When LiAs₃O₈ (C2/m) is calculated with SevenNet-0 (machine-learned potential), the shear modulus (Hill average) is 30.54 GPa, the Young's modulus (Hill average) is 74.55 GPa, the Poisson's ratio (Hill average) is 0.221, the longitudinal speed of sound in a polycrystal is 4.671 km/s, the transverse speed of sound in a polycrystal is 2.797 km/s and the elastic Debye temperature is 394.4 K.

We ran SOGGA on SrCsH₂F (P4/mmm) and found that its elastic constant C33 is 98.07 GPa, its elastic constant C44 is 14.21 GPa, its Poisson's ratio (Hill average) is 0.230, its longitudinal speed of sound in a polycrystal is 3.691 km/s, its transverse speed of sound in a polycrystal is 2.187 km/s and its elastic Debye temperature is 258.4 K.

We ran r²SCAN50 on ordered Mg₀.₂₅Hg₀.₂₅Zn₀.₅Se (P4̄m2) and found that its calculated smallest direct gap is 4.000 eV.

We ran DFT (r2SCAN) on Ni₂TaHf₃ (Fmm2) and found that its resistivity at 300 K is 76.2 μΩ cm.